| Formula | Space group | Functional | Bulk modulus K [GPa] | expt. |
|---|---|---|---|---|
| Pd₃P₂Se₆S₂ | P-3m1 | r2SCAN+rVV10 | 18 | - |
| V₂CP MAX phase | - | PBEsol | 246 | - |
| Pd₆PH₂ | P4/mmm | r2SCAN | 177 | - |
| α-Fe2O3 | R-3c | r2SCAN | 211 | bulk modulus = 225 GPa (corundum type, Birch-Murnaghan fit, K' fixed at 4) |
| Cu₂GeTe₂Se | Imm2 | r2SCAN+rVV10 | 62 | - |
| Sc₇Ti₄N₁₂ | P1 | r2SCAN | 211 | - |
| Ag3VTe4 | P-43m | r2SCAN+rVV10 | 22 | - |
| AcMoO3 | Pnma | r2SCAN+U | 167 | - |
| Be₂PH | R-3m | r2SCAN | 82 | - |
| K₂Cu₂TiS₄ | P4₂/mcm | r2SCAN+rVV10 | 41 | - |
| MnCu₇ | I4/mmm | r2SCAN | 149 | - |
| Sr2AlSiO6 | Fm-3m | r2SCAN | 196 | - |
| Pt₂HfS₄ | I4₁/a | r2SCAN+rVV10 | 136 | - |
| Li₂Sr₅Ca₁₀Si₄S₁₈ | P3m1 | r2SCAN+rVV10 | 61 | - |
| CaLuB₃O₇ | Cmm2 | r2SCAN | 203 | - |
| TlCuHfTe₃ | Cmcm | r2SCAN+rVV10 | 38 | - |
| Hg₂CdZnSeS₃ | P2₁ | r2SCAN+rVV10 | 61 | - |
| WCl₃ | P6₃/mcm | r2SCAN+U+rVV10 | 15 | - |
| Ag₂Hg₃Ge₃S₆ | I-4m2 | r2SCAN+rVV10 | 34 | - |
| Al₅BO₅ | R3 | r2SCAN | 91 | - |
| V3S5 | C2/m | r2SCAN | 41 | - |
| NiPSe₃ | C2/m | r2SCAN+rVV10 | 36 | - |
| LaDyTi₂O₅S₂ | Cmmm | r2SCAN | 126 | - |
| Cd₂Sn₂As₃P | C2 | r2SCAN+rVV10 | 60 | - |
| Cs₂WO₂Cl₂F₂ | Imm2 | r2SCAN | 15 | - |
| Na₃CaSi₈ | P-3m1 | r2SCAN | 50 | - |
| Cu3ZnPo4 | I-42m | r2SCAN+rVV10 | 53 | - |
| KBaTiNbO₆ | Pm | r2SCAN | 116 | - |
| Pd₄BH₂ | Cmmm | r2SCAN | 167 | - |
| NaZrSe2 | I41/amd | r2SCAN | 66 | - |
| KCoIr2Te8 | P-1 | r2SCAN | 32 | - |
| In2B3Se3 | P-1 | r2SCAN | 9 | - |